DFT results

With rVV10, we obtain for In4S2Se3Te in Pm, monoclinic (remark: without LO-TO splitting) a maximum zone-center phonon frequency (no LO-TO splitting) of 275 cm^-1. Calculations on a neutral indium monovacancy (V_In) (site 2 of 2) in AlIn2Sb3 in Pmmn, orthorhombic (24-atom host supercell) with TM yield a DOS near E_F (about ±0.4 eV) of 0.414 states/eV per atom. Calculations on NdTeCl in P4/nmm with DFT-r2SCAN yield a net magnetic moment μ of 1.00 μ_B/atom. Calculations on beryllium replacing aluminum (Be_Al) (site 1 of 2) in D022 niobium trialuminide (16.7% Be doping) with WC yield a DOS near E_F (about ±0.4 eV) of 0.324 states/eV per atom. Calculations on a (10-10) slab of ReB2-type ruthenium diboride (7.5 Å thick film) with DFT-r2SCAN yield a surface energy per unit area of 2.34 J m-2. With DFT-HSE06, we obtain for a (0 1 0) slab of Cl3CsK2 in Immm, orthorhombic (9.8 Å thick film) a mean nearest-neighbor separation of 3.223 angstrom, a separation of the film's two opposite outermost atomic planes of 6.838 angstrom and a minimum nearest-neighbour distance of 3.167 angstrom. With DFT-r2SCAN, we obtain for a neutral palladium monovacancy (V_Pd) (site 1 of 4) in Bi2Pd5 in P-1, triclinic (28-atom host supercell) an avg. 1NN radial relaxation around the defect (+ outward, − inward) of -0.032 angstrom and a maximum atomic displacement in the host lattice of 0.089 angstrom. Calculations on lead replacing aluminum (Pb_Al) in AlLa5Pd2 in Fmmm, orthorhombic (1/4 substitution) with MS1 (remark: doubtful: it includes the strain energy of another functional's geometry) yield a ΔE_sub of -1.08 eV. Calculations on a neutral Zn-on-Ti antisite (next to 4 Ga and 8 Ti) in Ti6ZnGa in P4/mmm (32-atom cell, from the pure elements) with SevenNet-l3i5 (machine-learned potential) yield an energy of formation of -0.02 eV. With HSE12s+SOC, we obtain for a (1 0 0) slab of Se4Sr5Te in I4/m, tetragonal (19.9 Å thick film) a calculated energy gap of 2.66 eV. Calculations on CdMg6O8Zn in Cmmm, orthorhombic with DFT (LDA) (remark: doubtful: the cell isn't fully relaxed) yield a calculated largest energy gap near the Fermi level of 1.715 eV and a calculated gap between the highest occupied and lowest unoccupied levels of 1.715 eV. With DFT-HSE06, we obtain for MgO6WZn2 in R3, rhombohedral a calculated largest energy gap near the Fermi level of 4.171 eV and a calculated gap between the highest occupied and lowest unoccupied levels of 4.171 eV. Calculations on a (1 0 0) slab of As2HfS2Zr in Imm2, orthorhombic (5.3 Å thick film) with optB88-vdW (remark: doubtful) yield a DOS near E_F (about ±0.2 eV) of 0.401 states/eV per atom. Calculations on In3PdPt2Ti3 in P-6, hexagonal with AM05 yield a net magnetic moment μ of 0.09 μ_B/atom. Calculations on As3O16PSc2V2 in Cm, monoclinic with DFT-r2SCAN yield a formation energy from the elements of -2.36 eV atom⁻¹. With DFT-PBEsol, we obtain for neutral interstitial nitrogen (N_i) in OSc3Zn in P6_3/m, hexagonal (relative to the pure elements, supercell of 30 atoms) an energy of formation of -2.56 eV.